hexagonal molybdenum(IV) telluride, Pd interstitial (Pd_i) by HSE06 (remark: a lower state may be missing; a further charge may be stable; this method missed its lab check) → only thermodynamically stable charge state 0.00 e
GaAlSb2 (space group P-4m2), Y on Ga's site, an ordered alloy by DD-RSH-CAM → only thermodynamically stable charge state 0.00 e